Calculated properties

SnWO5 (space group Cc), -2% uniaxial strain along [010] by r²SCAN (remark: doubtful) => mean electron effective mass 1.37 m_e
Mg$_{4}$SnSiO$_{8}$ (space group P3m1), +1% uniaxial strain along [0001] by PBEsol => mean electron effective mass 0.41 m_e
Al$_{2}$AsSb (space group P$\bar{4}$m2) by WC => mean electron effective mass 0.09 m_e
Sr$_{2}$HfSnS$_{6}$ (space group P$\bar{3}$m1) by mBJ => mean electron effective mass 0.43 m_e